DFT results

With transition-state theory on r2SCAN+rVV10, we obtain for the reaction O-SnCl3* + H2O → O-SnCl2(OH)* + HCl (co-reactant's ligand exchange; following O-H* + SnCl4 → O-SnCl3* + HCl; the grafted Sn is bonded to one O of the surface) on OH-terminated α-cristobalite SiO₂(101) with 4.9 OH nm⁻² as single silanols (simulation cell of area 1.63 nm²) (remark: this method missed its lab check on barriers; the products lie above the transition state) a log10 of the rate of crossing the barrier in s⁻¹ (from the gas at 1 Torr, per free site, 200 °C) of 2.7, a log10 of the rate of crossing the barrier in s⁻¹ (from the gas at 1 Torr, per free site, 300 °C) of 2.5, a log10 of the rate of crossing the barrier in s⁻¹ (from the gas at 1 Torr, per free site, 400 °C) of 2.3, a log10 of the rate constant of crossing the barrier in s⁻¹ (from the adsorbed state, 100 °C) of 0.3, a log10 of the rate constant of crossing the barrier in s⁻¹ (from the adsorbed state, 200 °C) of 2.9 and a log10 of the rate constant of crossing the barrier in s⁻¹ (from the adsorbed state, 300 °C) of 4.5.
Calculations on an O atom (neighbours Ga at 1.86 Å (which has 4 O), In at 2.03 Å (5 O), In at 2.10 Å (6 O)) in In-Ga-Zn oxide (amorphous, 10:1:1 metal atomic ratio) (defect-free, melt-quenched sample 7, broadened by 1 eV, energy scale aligned to the experimental peak of ZnO) with r2SCAN with half a core hole (remark: such values missed their lab check; a learned potential made the glass) yield an onset of the O K-edge absorption (where the cross-section reaches 0.25 Mb) of 531.56 eV, a centroid of the O K-edge absorption (over 528 to 548 eV) of 538.83 eV, a peak energy of the O K-edge absorption (1st of 2 peaks) of 534.2 eV and a peak energy of the O K-edge absorption (2nd of 2 peaks) of 539.1 eV.
Calculations on copper diffusion via vacancies in ScAl (Pm-3m, cubic) (substitutional on the Al site, paired with an Al vacancy, chemical potentials limited by the elemental phases or spontaneous vacancy formation, competing compounds neglected) with r2SCAN (remark: this method missed its lab check; the whole cell distorts, so it may depend on the cell's size; diffusion in real samples may be far faster) yield an activation energy of diffusion with equilibrium vacancies (Sc-rich) of 3.15 eV and an activation energy of diffusion with equilibrium vacancies (Al-rich) of 4.14 eV.
Calculations on C on O's site next to Mg on Hf's site in monoclinic HfO2 (P21/c) (charge 0, spin 1, on the O site with 3 Hf at a mean 2.08 Å, about C1 symmetry) with DD-PBE0 on HSE06 geometries (remark: the ground state is unsure) yield a net spin on all the C atoms of 1.23 electrons, a net spin on all the Hf atoms of 0.22 electrons, a net spin on all the Mg atoms of 0.03 electrons and a net spin on all the O atoms of 0.52 electrons.